Computed values

With MACE-MPA-0 (machine-learned potential), we obtain for YMg4Ca in F-43m, no. 216 a bulk modulus B of 35 GPa.
With PBE+D3(BJ), we obtain for Sb2STe2 in R3m, no. 160 (under biaxial strain of -0.5% in the (0001) plane) an E_strained − E_unstrained of 0.372 meV per atom and an average in-plane stress (tensile positive) of -0.411 GPa.
Calculations on a nanosheet of SnTiS4 (+4.8% in-plane biaxial strain) with PBE yield an average nearest-neighbor distance ⟨d_NN⟩ of 2.523 angstrom, a z_max − z_min of the atomic positions of 2.751 angstrom, a shortest bond length from S to its first coordination sphere of 2.488 angstrom and a largest S–ligand distance in the first coordination shell of 2.675 angstrom.
With GLLB-SC, we obtain for ScCu2InO4 in C2/m (-0.75% uniaxial strain along [001]) an effective mass of electrons of 0.52 m0.
Calculations on W4S3Te5 in Pm, no. 6 (+2% [010] uniaxial strain, lateral dimensions fixed) with rev-vdW-DF2 yield a computed E_g of 0.00 eV.
With PBEsol, we obtain for Al5InN6 in P3m1, no. 156 (under +1.8% shear between [1-100] and [11-20]) an average nearest-neighbor distance ⟨d_NN⟩ of 1.907 angstrom, a shortest bond length from Al to its first coordination sphere of 1.876 angstrom and a largest Al–ligand distance in the first coordination shell of 1.926 angstrom.
With r2SCAN, we obtain for Sn3GeSi2N8 in Pm, no. 6 (under biaxial strain of +0.75% in the (100) plane) an effective mass of electrons of 0.26 m0.
Calculations on CSi2N4 in P2_1/m, no. 11 (uniaxial strain ∥ [010]: -1%) with HSE06@PBE yield a computed E_g of 3.82 eV.